transition-state theory on r2SCAN+rVV10 predicts that an isolated Ta adatom at the B-type step (triangular microfacet) on Cu(111) (remark: this method missed its lab check on barriers; the adatom is metastable, as it's lower once it enters or rearranges the surface; functionals disagree on its spin; only a scale, as the barrier is under 3 kT) has a rate per path of hopping on the terrace (25 °C) of 1.2e+11 s⁻¹, a rate per path of hopping on the terrace (100 °C) of 2.1e+11 s⁻¹, a rate per path of hopping on the terrace (250 °C) of 3.7e+11 s⁻¹ and a rate per path of hopping on the terrace (400 °C) of 5.1e+11 s⁻¹.
DFT-r2SCAN gives a freestanding 3.05 nm thick membrane with (001) surface orientation, made of Ti-Al compound TiAl (space group #123) (indices of the four-atom cell, 15 atomic layers, both faces Al-terminated, 300 K, current along [1-10], by projection on atomic spheres) a share of the ballistic conductance (layer 7 from the top, Al) of 0.7 % and a share of the ballistic conductance (layer 8 from the top, Ti) of 15.0 %.
scalar-relativistic MP2 gives an isolated pair of neutral C and Mg atoms (lowest electronic state found, relative to the separate atoms) (remark: not checked against measurements) an interaction energy (1.3 Å apart) of 7.950 eV, an interaction energy (1.4 Å apart) of 4.485 eV, an interaction energy (1.5 Å apart) of 2.120 eV, an interaction energy (1.6 Å apart) of 0.557 eV, an interaction energy (1.8 Å apart) of -1.033 eV and an interaction energy (2 Å apart) of -1.489 eV.
RPBE predicts that Ge (space group Fd-3m) (in compression along [110], other stresses relaxed) has a true compressive stress (at 0.8% compressive strain) of 0.85 GPa, a true compressive stress (at 2% compressive strain) of 2.20 GPa, a true compressive stress (at 4% compressive strain) of 4.70 GPa, a true compressive stress (at 6% compressive strain) of 7.46 GPa, a true compressive stress (at 8% compressive strain) of 10.3 GPa and a true compressive stress (at 10% compressive strain) of 12.9 GPa.